First-principles data

A Zr atom (bonded to 3 N and C, and to 3 N of the surface) of intact adsorbed ZrCp(NMe2)3 on beta-Si3N4 (0001) (clean surface) (coverage 0.67 per nm²) was studied in r²SCAN on r²SCAN+rVV10 geometries (remark: the surface is metastable, as it has a lower form; partly dissociated, with a bond stretched by over 18%; less sure, as electrons probably drifted into a level that the hole pulls down), where its atoms-in-molecules (AIM) charge on Zr with the core vacancy present and its charge counted equals 2.22 e and its core-hole-induced increase in the adsorbate's Bader electron count (overestimates CT) equals 0.57.
Within r²SCAN on r²SCAN+rVV10 geometries, a Zr atom (in Cl3Zr; bonded to 3 Cl, and to 3 Ge of the surface) of the adsorbed product of the step ZrCl4 → ZrCl3* + Cl* on bare Ge(100) slab with p(2×2) dimer buckling (coverage 0.78 per nm²) (remark: the product may have lower forms) is found to have an initial-state Bader charge of Zr (no core hole) of 2.00 e.
A hafnium–yttrium defect pair (Hf_Zr–Y_Zr) in monoclinic zirconium dioxide (P21/c) (charge -1) was studied in DFT (r2SCAN), where its QTAIM charge of a single Zr atom 4.3 Å away from the defect centre equals 2.65 e and its QTAIM charge of a single O atom 4.7 Å away from the defect centre equals -1.36 e.
Within DFT (r2SCAN), a lanthanum–strontium defect pair (La_Zr–Sr_Hf) in ordered Hf0.5Zr0.5O2 (Pc) (polar orthorhombic phase, Hf and Zr in alternate (001) planes, charge -1, atom: Zr with 8 O at 1.99 to 2.56 Å, 3.8 Å from the defect) is found to have a ground-state partial charge on zirconium from Bader analysis of 2.64 e and a change in Zr Bader charge relative to the perfect crystal of -0.03 e.
A germanium–zirconium defect pair (Ge_Al–Zr_Al) in sapphire (aluminum oxide) (charge 0, atom: Zr with 6 O at 2.05 to 2.14 Å and 1 Ge at 2.55 Å, part of the defect) was studied in DFT (r2SCAN), where its ground-state partial charge on zirconium from Bader analysis equals 2.50 e.
A zirconium-for-niobium substitution in tetragonal Nb4N3 (I4/mmm) (the lowest of the inequivalent sites) was studied in DFT (r2SCAN), where its q_Bader(Zr) equals 1.86 e, its local magnetic moment on Zr equals 0 Bohr magnetons, its Ω_rel equals 2.9 Å3 and its closest Zr-N contact equals 2.22 Å.
Within DFT (r2SCAN), a fluorine–zirconium defect pair (F_O–Zr_Y) in cubic yttria (charge -2, on the Y site with 6 O at 2.25 to 2.33 Å, atom: Zr with 5 O at 2.09 to 2.86 Å, part of the defect) (remark: the ground state's spin is unsure) is found to have a ground-state partial charge on zirconium from Bader analysis of 1.43 e.
Within DFT (r2SCAN), N on O's site next to P on Si's site in ZrSiO4 (I41/amd) (charge -2, atom: Zr with 7 O at 2.05 to 2.44 Å and 1 N at 2.16 Å, 2.2 Å from the defect) is found to have a ground-state partial charge on zirconium from Bader analysis of 2.70 e and a change in Zr Bader charge relative to the perfect crystal of -0.05 e.
one Zr adatom on free-standing monolayer 1H-MoS2 with a 21.8° pentagon-heptagon tilt boundary containing Mo-Mo bonds (where it lands) was studied in r²SCAN+rVV10, where its QTAIM charge of Zr equals 1.54 e, its Zr magnetic moment (Hirshfeld) equals 0.48 Bohr magnetons, its total magnetic moment equals 2 Bohr magnetons, its shortest Zr–S distance d_min equals 2.44 Å and its shortest Zr–Mo distance d_min equals 2.70 Å.
Within r²SCAN on r²SCAN+rVV10 geometries, a Zr atom (in C9H24N3Zr; bonded to 3 N, and to N of the surface) of the adsorbed product of the step Zr(NEtMe)4 → Zr(NEtMe)3* + NEtMe* on bare TiN(100) (coverage 0.86 per nm²) (remark: the product may have lower forms) is found to have an initial-state Bader charge of Zr (no core hole) of 2.10 e, an atoms-in-molecules (AIM) charge on Zr with the core vacancy present and its charge counted of 1.75 e and a core-hole-induced increase in the adsorbate's Bader electron count (overestimates CT) of 1.18.
Zr on Ta's site in amorphous Ta50Si20N30 (mean over sites) was studied in DFT (r2SCAN) (remark: a learned potential made the glass), where its QTAIM charge of Zr equals 1.55 e, its Bader atomic volume of Zr equals 13.2 Å3, its Zr magnetic moment equals 0 Bohr magnetons and its distance between Zr and the closest atom equals 2.19 Å.